DFT results

Within HSE06, Ba8Ti3SiS16 (Cm) is found to have a calculated band gap E_g of 3.48 eV. Within r2SCAN, HoThSbO2 (P4/nmm) (remark: 4f moments left out) is found to have a net magnetization of 0.00 μB per atom. When LaOBr (P4/nmm) is measured, the density is 6.11 g/cm³ (PbFCl type, X-ray density from lattice constants, X-ray diffraction). Within r²SCAN+D4, lanthanum oxybromide (LaOBr) (P4/nmm) is found to have a density of 6.06 g/cc and an E_hull (compound itself excluded from the hull) of -171 meV atom⁻¹. Within r²SCAN+rVV10, NaAgTiF6 (P312) is found to have a heat of formation of -3.04 eV atom⁻¹. rubidium fluorosilicate (Rb2SiF6) (Fm-3m) was studied in r²SCAN+rVV10, where its low-frequency dielectric constant equals 4.4. bismuth telluride bromide (BiTeBr) (Pnma) was studied in r²SCAN, of the electrons alone, at long wavelengths, where its linear birefringence equals 0.695 and its refr. index equals 3.035. β-thorium disilicide was studied in linear response in r²SCAN, where its electron-phonon coupling constant λ (r2SCAN) equals 0.43. delafossite AgTaN2 was studied in r²SCAN+rVV10, where its V/N equals 13.3 A^3/atom.